First-principles data

At the HSE06 on r2SCAN geometries level, an O atom (neighbours Ga at 1.84 Å (which has 4 O), In at 2.16 Å (3 O), In at 2.19 Å (6 O); 2.89 Å from the defect) at an O vacancy (charge +1; the missing O was bonded to 2 In and 1 Zn; nearest metals In at 2.1 Å, Zn at 2.5 Å, In at 2.5 Å, Ga at 3.1 Å and Ga at 3.6 Å) in low-density amorphous InGaZnO4 (4.75 g/cm³) (remark: a learned potential made the glass; this form is never the stable one in HSE06) shows a s-orbital spin population in the atom's PAW sphere of 0.012 electrons and a p spin population ρ_p inside the atom's PAW sphere of 0.051 electrons.
At the r²SCAN level, a Zn atom (neighbours O at 1.90, 1.93, 1.98 and 2.02 Å; nearest metal Zn at 2.73 Å; 4.25 Å from the defect) at an O vacancy (charge +1; the missing O was bonded to 1 Ga and 3 Zn; nearest metals Ga at 1.7 Å, Zn at 1.8 Å, Zn at 2.8 Å, Zn at 2.8 Å and Zn at 3.1 Å) in gallium zinc oxide (amorphous, 1 Ga per 5 Zn) (remark: a learned potential made the glass; this form is never the stable one in HSE06) shows a s-orbital spin population in the atom's PAW sphere of 0.004 electrons, a p spin population ρ_p inside the atom's PAW sphere of 0.004 electrons and a d component of the site-projected spin magnetisation (PAW sphere) of 0.002 electrons.
At the r²SCAN level, a Ga atom (neighbours O at 1.88, 1.91, 1.93 and 2.09 Å; H at 1.69 Å; nearest metal Ga at 2.84 Å; 1.69 Å from the defect) at an O vacancy holding one H (charge 0; as H on metal; the missing O was bonded to 3 Ga; nearest metals Ga at 1.6 Å, Ga at 1.8 Å, Ga at 2.0 Å, Ga at 3.2 Å and Ga at 3.4 Å) in amorphous-phase Ga2O3 (remark: a learned potential made the glass; this form is never the stable one in HSE06) shows a s-orbital spin population in the atom's PAW sphere of 0.052 electrons, a p spin population ρ_p inside the atom's PAW sphere of 0.050 electrons and a d component of the site-projected spin magnetisation (PAW sphere) of 0.010 electrons.
According to HSE06 on r2SCAN geometries, a Ga atom (neighbours O at 1.82, 1.83, 1.92 and 1.92 Å; nearest metal Zn at 2.84 Å; 7.72 Å from the defect) at an O vacancy holding one H (charge 0; as H on metal; the missing O was bonded to 2 Ga and 2 Zn; nearest metals Zn at 1.9 Å, Zn at 2.0 Å, Ga at 2.4 Å, Ga at 2.4 Å and Zn at 3.1 Å) in gallium zinc oxide (amorphous, 1 Ga per 1 Zn) (remark: a learned potential made the glass; this form is never the stable one in HSE06) has a s-orbital spin population in the atom's PAW sphere of 0.002 electrons, a p spin population ρ_p inside the atom's PAW sphere of 0.002 electrons and a d component of the site-projected spin magnetisation (PAW sphere) of 0.000 electrons.
At the HSE06 on r2SCAN geometries level, a Zn atom (neighbours O at 1.93, 1.96, 2.02 and 2.19 Å; nearest metal In at 2.96 Å; 2.16 Å from the defect) at an O vacancy (charge +1; the missing O was bonded to 3 In and 1 Zn; nearest metals In at 2.1 Å, Zn at 2.2 Å, In at 2.2 Å, In at 2.6 Å and Ga at 3.3 Å) in amorphous In-Ga-Zn-O (In:Ga:Zn = 2:1:1) (remark: a learned potential made the glass; it may ionize in a larger cell; this form is never the stable one in HSE06) shows a s-orbital spin population in the atom's PAW sphere of 0.009 electrons, a p spin population ρ_p inside the atom's PAW sphere of 0.005 electrons and a d component of the site-projected spin magnetisation (PAW sphere) of 0.003 electrons.
At the LAK on r2SCAN geometries level, an O atom (neighbours Ga at 1.84 Å (which has 4 O), Zn at 1.92 Å (4 O), Zn at 1.94 Å (4 O); H at 2.15 Å; 2.15 Å from the defect) at interstitial H (charge 0; as H on metal; nearest metals Zn at 1.7 Å, Ga at 2.0 Å, Zn at 2.3 Å, Ga at 2.5 Å and Ga at 3.4 Å) in amorphous In-Ga-Zn-O (In:Ga:Zn = 1:1:2) (remark: a learned potential made the glass; the structure isn't a minimum in HSE06; this form is never the stable one in HSE06) shows a s-orbital spin population in the atom's PAW sphere of 0.008 electrons and a p spin population ρ_p inside the atom's PAW sphere of 0.201 electrons.
At the r²SCAN level, a Zn atom (neighbours O at 1.96, 1.99, 2.08 and 2.17 Å; H at 1.68 Å; nearest metal In at 2.96 Å; 1.68 Å from the defect) at interstitial H (charge 0; as H on metal; nearest metals Zn at 1.7 Å, Zn at 2.0 Å, Zn at 2.5 Å, In at 2.6 Å and Zn at 3.0 Å) in amorphous In-Ga-Zn-O (In:Ga:Zn = 5:1:6) (remark: a learned potential made the glass; the structure isn't a minimum in HSE06; this form is never the stable one in HSE06) shows a s-orbital spin population in the atom's PAW sphere of -0.008 electrons, a p spin population ρ_p inside the atom's PAW sphere of -0.002 electrons and a d component of the site-projected spin magnetisation (PAW sphere) of 0.078 electrons.
According to HSE06 on r2SCAN geometries, an O atom (neighbours Zn at 1.94 Å (which has 4 O), Ga at 2.00 Å (5 O), In at 2.24 Å (5 O), In at 2.26 Å (5 O); 2.63 Å from the defect) at interstitial H (charge 0; as H on metal; nearest metals Zn at 1.7 Å, Zn at 1.8 Å, In at 2.9 Å, In at 3.3 Å and In at 3.5 Å) in amorphous In-Ga-Zn-O (In:Ga:Zn = 2:1:2) (remark: a learned potential made the glass; the structure isn't a minimum in HSE06; this form is never the stable one in HSE06) has a s-orbital spin population in the atom's PAW sphere of 0.003 electrons and a p spin population ρ_p inside the atom's PAW sphere of 0.078 electrons.
At the LAK on r2SCAN geometries level, an In atom (neighbours O at 2.06, 2.14, 2.24, 2.27, 2.34 and 2.46 Å; nearest metal Ga at 2.97 Å; 6.35 Å from the defect) at an O vacancy holding one H (charge 0; as H on metal; the missing O was bonded to 2 Ga and 1 Zn; nearest metals Ga at 1.7 Å, Zn at 2.0 Å, Ga at 2.8 Å, Ga at 3.3 Å and Ga at 3.3 Å) in amorphous In-Ga-Zn-O (In:Ga:Zn = 1:3:2) (remark: a learned potential made the glass; it may ionize in a larger cell; this form is never the stable one in HSE06) shows a s-orbital spin population in the atom's PAW sphere of 0.002 electrons, a p spin population ρ_p inside the atom's PAW sphere of 0.000 electrons and a d component of the site-projected spin magnetisation (PAW sphere) of 0.000 electrons.
At the HSE06 on r2SCAN geometries level, an O atom (neighbours Zn at 2.05 Å (which has 5 O), Zn at 2.21 Å (4 O), In at 2.23 Å (6 O), In at 2.37 Å (6 O); 2.5 Å from the defect) at interstitial H (charge 0; as H on metal; nearest metals Zn at 1.7 Å, In at 2.2 Å, Zn at 2.6 Å, Ga at 3.0 Å and Ga at 3.2 Å) in amorphous In-Ga-Zn-O (In:Ga:Zn = 5:1:3) (remark: a learned potential made the glass; the structure isn't a minimum in HSE06; this form is never the stable one in HSE06) shows a s-orbital spin population in the atom's PAW sphere of 0.005 electrons and a p spin population ρ_p inside the atom's PAW sphere of 0.135 electrons.
According to HSE06 on r2SCAN geometries, an In atom (neighbours O at 2.05, 2.23, 2.27 and 2.30 Å; nearest metal In at 3.10 Å; 1.74 Å from the defect) with the most spin in its sphere at an O vacancy (charge +1; the missing O was bonded to 3 In and 1 Zn; nearest metals In at 1.7 Å, Zn at 2.4 Å, In at 2.7 Å, In at 2.9 Å and In at 2.9 Å) in amorphous In-Zn oxide (In:Zn = 5:1) (remark: a learned potential made the glass; it may ionize in a larger cell; this form is never the stable one in HSE06) has a s-orbital spin population in the atom's PAW sphere of 0.150 electrons, a p spin population ρ_p inside the atom's PAW sphere of 0.049 electrons and a d component of the site-projected spin magnetisation (PAW sphere) of 0.001 electrons.
At the r²SCAN level, an O atom (neighbours Zn at 1.96 Å (which has 5 O), In at 2.06 Å (4 O), In at 2.10 Å (6 O); 3.04 Å from the defect) at an O vacancy holding one H (charge 0; as H on metal; the missing O was bonded to 2 In and 1 Ga; nearest metals Zn at 1.7 Å, Ga at 1.9 Å, In at 2.4 Å, In at 2.5 Å and In at 3.8 Å) in amorphous In-Ga-Zn-O (In:Ga:Zn = 1:2:1) (remark: a learned potential made the glass; it may ionize in a larger cell; this form is never the stable one in HSE06) shows a s-orbital spin population in the atom's PAW sphere of 0.002 electrons and a p spin population ρ_p inside the atom's PAW sphere of 0.029 electrons.